DFT results

formula & symmetry & system & functional & remark & result \\
\hline
3C-gallium phosphide & - & H–vacancy defect pair (H$_\text{i}$–V$_\text{Ga}$), charge 0, spin 1, about C3v symmetry, nucleus: P with 4 Ga at 2.36 to 2.37 Å, 3.9 Å from the atom with the most spin, mean of 3 alike & r²SCAN on HSE06 geometries & - & Voronoi spin population of the atom 0.032 electrons \\
monoclinic ZrO2 & P21/c & Mg on Zr's site next to Ti on Zr's site, charge -1, spin 1/2, about C1 symmetry, nucleus: Ti with 7 O at 1.78 to 2.51 Å, part of the defect, 4.22 Å from the atom with the most spin & PBEsol on HSE06 geometries & this charge is never the stable one & Voronoi spin population of the atom -0.001 electrons \\
low quartz (silica) & - & Hg incorporated on the Si sublattice (Hg$_\text{Si}$), charge +1, spin 3/2, about C1 symmetry, nucleus: Si with 4 O at 1.59 to 1.67 Å, 1.67 Å from the atom with the most spin & PBEsol on HSE06 geometries & a lower, rearranged state exists; the ground state is unsure & Voronoi spin population of the atom -0.006 electrons \\
monoclinic hafnium oxide & P2$_{1}$/c & Li–Lu defect pair (Li$_\text{i}$–Lu$_\text{Hf}$), charge +1, spin 1/2, about C1 symmetry, nucleus: Hf with 7 O at 2.04 to 2.22 Å, 2.14 Å from the atom with the most spin & r²SCAN on HSE06 geometries & - & Voronoi spin population of the atom -0.013 electrons \\
zinc-blende indium phosphide & F-43m & C–C defect pair (C$_\text{P}$–C$_\text{P}$), charge +1, spin 1/2, about Cs symmetry, nucleus: In with 3 P at 2.56 to 2.63 Å and 1 In at 3.08 Å, 4.02 Å from the atom with the most spin & PBEsol on HSE06 geometries & this charge is never the stable one & Voronoi spin population of the atom 0.059 electrons \\
4H-silicon carbide & P6$_{3}$mc & F–Cl defect pair (F$_\text{i}$–Cl$_\text{C}$), 4H polytype, charge -1, spin 1/2, on the hexagonal site of C, about C1 symmetry, nucleus: Si with 4 C at 1.85 to 1.88 Å, 2.65 Å from the atom with the most spin & r²SCAN on HSE06 geometries & - & Voronoi spin population of the atom 0.048 electrons \\
theta-alumina & C2/m & Hf–Hf defect pair (Hf$_\text{Al}$–Hf$_\text{Al}$), charge +1, spin 1/2, on the Al site with 6 O at a mean 1.93 Å and the Al site with 6 O at a mean 1.93 Å, about Cs symmetry, nucleus: Hf with 6 O at 2.02 to 2.15 Å, part of the defect and with the most spin, mean of 2 alike & PBEsol on HSE06 geometries & - & Voronoi spin population of the atom 0.333 electrons \\
zinc-blende Si$_{0.5}$Ge$_{0.5}$ & F-43m & Cr incorporated on the Si sublattice (Cr$_\text{Si}$), an ordered alloy, charge -1, spin 3/2, about C3v symmetry, nucleus: Si with 4 Ge at 2.40 to 2.41 Å, 3.91 Å from the atom with the most spin, mean of 6 alike & HSE06 & may be spin-contaminated & Voronoi spin population of the atom -0.016 electrons; atomic s spin population ρ$_{s}$ (PAW sphere) 0.001 electrons; local p-channel spin population (PAW-sphere projection) -0.003 electrons; d-projected spin magnetization within the atom's PAW sphere -0.002 electrons \\
diamond cubic Si & Fd-3m & interstitial Co, charge 0, spin 1/2, about D3d symmetry, nucleus: Si with 4 Si at 2.36 to 2.37 Å, 3.52 Å from the atom with the most spin, mean of 2 alike & DD-PBE0 on HSE06 geometries & not HSE06's ground state & Voronoi spin population of the atom 0.002 electrons \\
zircon-type ZrSiO$_{4}$ & - & H–Al defect pair (H$_\text{i}$–Al$_\text{Si}$), charge -1, spin 1/2, about C1 symmetry, nucleus: Zr with 8 O at 2.17 to 2.34 Å and 1 H at 2.49 Å, with the most spin & PBEsol on HSE06 geometries & this charge is never the stable one & Voronoi spin population of the atom 0.479 electrons \\
cubic diamond (carbon) & - & N–Al defect pair (N$_\text{C}$–Al$_\text{C}$), charge -1, spin 1/2, about Cs symmetry, nucleus: C with 4 C at 1.53 to 1.55 Å, 2.35 Å from the atom with the most spin, mean of 2 alike & r²SCAN on HSE06 geometries & - & Voronoi spin population of the atom 0.031 electrons \\
A-type lanthanum oxide & - & Y–Sr defect pair (Y$_\text{La}$–Sr$_\text{La}$), charge 0, spin 1/2, about C1 symmetry, nucleus: Y with 6 O at 2.21 to 2.47 Å, part of the defect, 2.42 Å from the atom with the most spin & PBEsol on HSE06 geometries & a lower, rearranged state exists & Voronoi spin population of the atom -0.010 electrons \\
wurtzite GaN & P63mc & Mn on Ga's site next to a vacancy of Ga, charge +1, spin 2, about C1 symmetry, nucleus: Mn with 4 N at 1.68 to 1.86 Å, part of the defect and with the most spin & DD-PBE0 on HSE06 geometries & a state with opposed spins is lower; the ground state is unsure & Voronoi spin population of the atom 2.039 electrons \\
w-aluminum nitride & - & Sc–Hf defect pair (Sc$_\text{Al}$–Hf$_\text{Al}$), charge 0, spin 1/2, about C1 symmetry, nucleus: Hf with 4 N at 2.02 to 2.09 Å, part of the defect, 3.02 Å from the atom with the most spin & HSE06 & - & Voronoi spin population of the atom 0.273 electrons; atomic s spin population ρ$_{s}$ (PAW sphere) 0.003 electrons; local p-channel spin population (PAW-sphere projection) 0.014 electrons; d-projected spin magnetization within the atom's PAW sphere 0.146 electrons \\
HfSiO4 & I41/amd & Al on Si's site next to F on O's site, charge +1, spin 1/2, about C1 symmetry, nucleus: Hf with 8 O at 2.05 to 2.29 Å, 2.2 Å from the atom with the most spin & DD-PBE0 on HSE06 geometries & - & Voronoi spin population of the atom -0.010 electrons \\
InGaZnO$_{4}$ (IGZO) & P2/m & Ir incorporated on the Ga sublattice (Ir$_\text{Ga}$), Ga and Zn ordered in rows, charge 0, spin 1, about Cs symmetry, nucleus: Ir with 5 O at 2.02 to 2.10 Å, part of the defect and with the most spin & PBEsol on HSE06 geometries & - & Voronoi spin population of the atom 1.295 electrons \\